DFT results

- ZnTi(BO3)2 (No. 14), point defect Zn_Ti: r2SCAN with HSE06 band edges (remark: further charges may be stable) emission width at 300 K (electron capture at charge -1) 0.75 eV
- WAl12 (No. 204), point defect V_W⁰, W-rich limit: DFT (r2SCAN) unrelaxed formation energy 2.19 eV, change of net moment 0.0 μB
- Ga2Al2As2O9 (No. 55), vanadium replacing As: hybrid DFT (HSE06) transition level above valence band (+2/+1) 0.15 eV, transition level below conduction band (+2/+1) 4.85 eV, transition level above valence band (+1/0) 1.40 eV, transition level below conduction band (+1/0) 3.60 eV, transition level above valence band (0/-1) 4.15 eV, transition level below conduction band (0/-1) 0.85 eV
- BaMn2F6 (11-20) surface (No. 162), outermost layer 2 F, subsurface F: r2SCAN+U outer atoms move out from slab middle (F) -0.22 Å